DFT results

crystal	space group	system	functional	WF [eV]
AuBa3(110) slab	#63	8.4 Å thick layer	r2SCAN	2.30